First-principles data

We ran r²SCAN on orthorhombic perovskite calcium titanium trioxide and found that its Wulff shape elongation is 1, its flatness of the minimum-surface-energy crystal shape is 1, its Wulff area fraction of the main facet family is 46 %, its weighted surface energy of the Wulff shape is 1.18 J/m², its E_form (5 nm NP) is -3.342 eV per atom and its sphericity of the equilibrium crystal shape is 0.94. When Zn3Ag4 (space group I4/mmm) is calculated with r2SCAN+rVV10, the Wulff shape elongation is 1, the flatness of the minimum-surface-energy crystal shape is 1.05, the weighted surface energy of the Wulff shape is 1.241 J/m², the E_form (5 nm NP) is 0.124 eV per atom and the sphericity of the equilibrium crystal shape is 0.95. When Y5PbTe4 (space group I4/m) is calculated with r2SCAN+rVV10, the Wulff shape elongation is 1, the flatness of the minimum-surface-energy crystal shape is 1.001, the weighted surface energy of the Wulff shape is 0.62 J/m², the E_form (5 nm NP) is -1.276 eV per atom and the sphericity of the equilibrium crystal shape is 0.82. When Al4CON2 (space group I-42m) is calculated with r²SCAN, the Wulff shape elongation is 1.05, the flatness of the minimum-surface-energy crystal shape is 1, the weighted surface energy of the Wulff shape is 2.35 J/m², the E_form (5 nm NP) is -1.298 eV per atom and the sphericity of the equilibrium crystal shape is 0.91. When Sc5SeS4 (space group R-3m) is calculated with r²SCAN, the Wulff shape elongation is 1, the flatness of the minimum-surface-energy crystal shape is 1, the Wulff area fraction of the main facet family is 100 %, the weighted surface energy of the Wulff shape is 0.597 J/m², the E_form (5 nm NP) is -1.947 eV per atom and the sphericity of the equilibrium crystal shape is 0.81. We ran r2SCAN+rVV10 on LiRhSn4 (space group I4/mcm) and found that its Wulff shape elongation is 1, its flatness of the minimum-surface-energy crystal shape is 1.27, its Wulff area fraction of the main facet family is 20 %, its weighted surface energy of the Wulff shape is 0.82 J/m², its E_form (5 nm NP) is -0.224 eV per atom and its sphericity of the equilibrium crystal shape is 0.96. We ran r²SCAN on Hf4MgN5 (space group I4/m) and found that its Wulff shape elongation is 1.02, its flatness of the minimum-surface-energy crystal shape is 1, its weighted surface energy of the Wulff shape is 1.68 J/m², its E_form (5 nm NP) is -1.652 eV per atom and its sphericity of the equilibrium crystal shape is 0.81. When HgCu2GeTe2Se2 (space group C2) is calculated with r2SCAN+rVV10, the Wulff shape elongation is 1, the flatness of the minimum-surface-energy crystal shape is 1.09, the Wulff area fraction of the main facet family is 17 %, the weighted surface energy of the Wulff shape is 0.487 J/m², the E_form (5 nm NP) is -0.099 eV per atom and the sphericity of the equilibrium crystal shape is 0.96. When BaSbF5 (space group Pbcm) is calculated with r²SCAN, the Wulff shape elongation is 1.55, the flatness of the minimum-surface-energy crystal shape is 1.07, the Wulff area fraction of the main facet family is 28 %, the weighted surface energy of the Wulff shape is 0.33 J/m², the E_form (5 nm NP) is -3.227 eV per atom and the sphericity of the equilibrium crystal shape is 0.90. When InPt2Mg3 (space group Fd-3m) is calculated with r²SCAN, the Wulff shape elongation is 1, the flatness of the minimum-surface-energy crystal shape is 1, the weighted surface energy of the Wulff shape is 1.094 J/m², the E_form (5 nm NP) is -0.536 eV per atom and the sphericity of the equilibrium crystal shape is 0.97. We ran r²SCAN on HfGeO4 (space group I41/a) and found that its Wulff shape elongation is 1, its flatness of the minimum-surface-energy crystal shape is 1.293, its Wulff area fraction of the main facet family is 22 %, its weighted surface energy of the Wulff shape is 1.52 J/m², its E_form (5 nm NP) is -2.703 eV per atom and its sphericity of the equilibrium crystal shape is 0.94. We ran r²SCAN on Cu2SrO2 (space group I4_1/amd) and found that its Wulff shape elongation is 1.08, its flatness of the minimum-surface-energy crystal shape is 1, its Wulff area fraction of the main facet family is 56 %, its weighted surface energy of the Wulff shape is 0.82 J/m², its E_form (5 nm NP) is -1.424 eV per atom and its sphericity of the equilibrium crystal shape is 0.90. We ran r²SCAN on Ti4CoN2 (space group Cmcm) and found that its Wulff shape elongation is 1.1, its flatness of the minimum-surface-energy crystal shape is 1.03, its Wulff area fraction of the main facet family is 43.9 %, its weighted surface energy of the Wulff shape is 2.28 J/m² and its E_form (5 nm NP) is -1.073 eV per atom. We ran r²SCAN on SnTa8 (space group I4/mmm) and found that its Wulff shape elongation is 1.11, its flatness of the minimum-surface-energy crystal shape is 1, its Wulff area fraction of the main facet family is 29 %, its weighted surface energy of the Wulff shape is 2.32 J/m², its E_form (5 nm NP) is 0.321 eV per atom and its sphericity of the equilibrium crystal shape is 0.95. When CuNi2Y6 (space group Immm) is calculated with r2SCAN+rVV10, the Wulff shape elongation is 1.03, the flatness of the minimum-surface-energy crystal shape is 1.01, the Wulff area fraction of the main facet family is 21 %, the weighted surface energy of the Wulff shape is 1.255 J/m², the E_form (5 nm NP) is 0.039 eV per atom and the sphericity of the equilibrium crystal shape is 0.96. We ran r²SCAN on Ta2Sr4O9 (space group P-3c1) and found that its Wulff shape elongation is 1, its flatness of the minimum-surface-energy crystal shape is 1.387, its Wulff area fraction of the main facet family is 44 %, its weighted surface energy of the Wulff shape is 0.82 J/m² and its E_form (5 nm NP) is -3.128 eV per atom. We ran r²SCAN on Sc39N34 (space group P-3m1) and found that its Wulff shape elongation is 1, its flatness of the minimum-surface-energy crystal shape is 1.634, its weighted surface energy of the Wulff shape is 2.08 J/m² and its E_form (5 nm NP) is -1.792 eV per atom. We ran r²SCAN on Ru3NiGd2 (space group R-3m) and found that its Wulff shape elongation is 1, its flatness of the minimum-surface-energy crystal shape is 1.08, its weighted surface energy of the Wulff shape is 1.876 J/m², its E_form (5 nm NP) is -0.044 eV per atom and its sphericity of the equilibrium crystal shape is 0.98. When MoSc3O6 (space group R-3) is calculated with r2SCAN+U+rVV10, the Wulff shape elongation is 1, the flatness of the minimum-surface-energy crystal shape is 1.032, the weighted surface energy of the Wulff shape is 1.71 J/m², the E_form (5 nm NP) is -3.264 eV per atom and the sphericity of the equilibrium crystal shape is 0.95. We ran r²SCAN on Zr4ScN5 (space group I4/m) and found that its Wulff shape elongation is 1, its flatness of the minimum-surface-energy crystal shape is 1, its weighted surface energy of the Wulff shape is 1.585 J/m², its E_form (5 nm NP) is -1.833 eV per atom and its sphericity of the equilibrium crystal shape is 0.81. We ran r²SCAN on Au2BaF8 (space group I-4) (remark: with most of the surface rearranged) and found that its Wulff shape elongation is 1.03, its flatness of the minimum-surface-energy crystal shape is 1, its Wulff area fraction of the main facet family is 44 %, its weighted surface energy of the Wulff shape is 0.303 J/m² and its E_form (5 nm NP) is -2.064 eV per atom. When ZnCuAgSiTe4 (space group I-4) is calculated with r2SCAN+rVV10, the Wulff shape elongation is 1, the flatness of the minimum-surface-energy crystal shape is 1.12, the Wulff area fraction of the main facet family is 38 %, the weighted surface energy of the Wulff shape is 0.47 J/m², the E_form (5 nm NP) is -0.075 eV per atom and the sphericity of the equilibrium crystal shape is 0.95. We ran r²SCAN on MnFe2Co3 (space group P4/mmm) and found that its Wulff shape elongation is 1, its flatness of the minimum-surface-energy crystal shape is 1.1, its Wulff area fraction of the main facet family is 22 %, its weighted surface energy of the Wulff shape is 2.71 J/m², its E_form (5 nm NP) is 0.017 eV per atom and its sphericity of the equilibrium crystal shape is 0.96. When Nb2Zr2C3 (space group C2/m) is calculated with r²SCAN, the Wulff shape elongation is 1.02, the flatness of the minimum-surface-energy crystal shape is 1.052, the Wulff area fraction of the main facet family is 58 %, the weighted surface energy of the Wulff shape is 2.14 J/m², the E_form (5 nm NP) is -0.576 eV per atom and the sphericity of the equilibrium crystal shape is 0.85.